Calculated properties

Compound	Case	Theory	Remark	Energy of the transition state less that on the clean surface, both relative to the gas [eV]
reaction Ru(CH2CHCHCH2)(PhEt)* → Ru(CH2CHCHCH)(PhEt)* + H* on Ru(0001) precovered with 0.6 PhEt per nm²	1.59 nm² cell, PhEt: ethylbenzene	optB88-vdW//rev-vdW-DF2	the same calculation in rev-vdW-DF2 missed its lab check on clean surfaces' barriers; it binds differently on the clean surface	0.28
decomposition of surface-bound MoOI3 to surface-bound MoOI2 and I on Mo(110) with 8.0 coadsorbed O atoms per nm²	supercell area of 1.12 nm²	r2SCAN+rVV10//rev-vdW-DF2	the same calculation in rev-vdW-DF2 missed its lab check on clean surfaces' barriers; the barrier may be too high, as the path starts above the reactants' lowest state; the saddle has no imaginary mode on a rigid slab; the layer rearranges into a higher form than its reference, and a lower one may exist	2.77